Computed values

According to r2SCAN with a full core hole, an O atom (neighbours Zn at 1.98 Å (which has 4 O), In at 2.07 Å (4 O), Zn at 2.09 Å (4 O), Zn at 2.13 Å (4 O); 2.54 Å from the defect) at an O vacancy (charge +2; the missing O was bonded to 2 In and 2 Zn; nearest metals In at 2.5 Å, Zn at 2.6 Å, Zn at 2.6 Å, Zn at 2.6 Å and In at 2.7 Å) in amorphous In-Ga-Zn-O (In:Ga:Zn = 5:1:6) (convolved with a 1 eV broadening function, energies calibrated on the observed peak of ZnO) (remark: such values missed their lab check; a learned potential made the glass) has a peak energy of the O K-edge absorption (5th of 5 peaks) of 544.7 eV.